r2SCAN run on RbYSiO4 in P21/m finished: Vzz(Rb) = 4.08 ×10²¹ V/m², (Vxx − Vyy)/Vzz at the Rb site = 0.98, magnitude of the Rb quadrupole coupling constant = 13.2 MHz, maximum rubidium nuclear quadrupole resonance (NQR) frequency = 7.57 MHz, Vzz(Y) = 7.53 ×10²¹ V/m², (Vxx − Vyy)/Vzz at the Y site = 0.31